* antipolar orthorhombic HfO2: r2SCAN r2SCAN full-QHA average linear CTE at 300 K 5.9 ppm/°C, proportion of the positive part of the thermal expansion coefficient α at 300 K cancelled by phonons with Grüneisen parameter γ < 0, from the r2SCAN functional 0.00 % [lab value: HfO2 (phase not stated): linear thermal expansion coefficient = 6.8 10⁻⁶/K]
* hexagonal NbTa2Zr6C2N7 (#186): r2SCAN r2SCAN full-QHA average linear CTE at 300 K 6.4 ppm/°C, proportion of the positive part of the thermal expansion coefficient α at 300 K cancelled by phonons with Grüneisen parameter γ < 0, from the r2SCAN functional 0.00 %
* monoclinic Nb3TaAl4O16 (#3): r2SCAN r2SCAN full-QHA average linear CTE at 300 K 5.9 ppm/°C, proportion of the positive part of the thermal expansion coefficient α at 300 K cancelled by phonons with Grüneisen parameter γ < 0, from the r2SCAN functional 0.00 %
* tetragonal Co4ThLaB4 (#123): r2SCAN r2SCAN full-QHA average linear CTE at 300 K 7.2 ppm/°C, proportion of the positive part of the thermal expansion coefficient α at 300 K cancelled by phonons with Grüneisen parameter γ < 0, from the r2SCAN functional 0.00 %
* NaTi3N4 (R-3m): r2SCAN r2SCAN full-QHA average linear CTE at 300 K 12.9 ppm/°C, proportion of the positive part of the thermal expansion coefficient α at 300 K cancelled by phonons with Grüneisen parameter γ < 0, from the r2SCAN functional 0.00 %, lowest principal thermal expansivity at 300 K from r²SCAN 11.5 ppm/°C, maximum directional CTE α_max (r2SCAN, 300 K) 12.1 ppm/°C
* Mg5Ni3O8 (I4/mmm): r2SCAN r2SCAN full-QHA average linear CTE at 300 K 10.7 ppm/°C, proportion of the positive part of the thermal expansion coefficient α at 300 K cancelled by phonons with Grüneisen parameter γ < 0, from the r2SCAN functional 0.00 %
* orthorhombic Mo4Nb3Li3B20 (#44): r2SCAN r2SCAN full-QHA average linear CTE at 300 K 5.6 ppm/°C, proportion of the positive part of the thermal expansion coefficient α at 300 K cancelled by phonons with Grüneisen parameter γ < 0, from the r2SCAN functional 0.00 %
* CdIn2SnSb4 (I-42m): r2SCAN+rVV10 r2SCAN full-QHA average linear CTE at 300 K 5.5 ppm/°C, proportion of the positive part of the thermal expansion coefficient α at 300 K cancelled by phonons with Grüneisen parameter γ < 0, from the r2SCAN functional 34 %
* spinel Sc2ZnS4: r2SCAN r2SCAN full-QHA average linear CTE at 300 K 8.8 ppm/°C, proportion of the positive part of the thermal expansion coefficient α at 300 K cancelled by phonons with Grüneisen parameter γ < 0, from the r2SCAN functional 3 %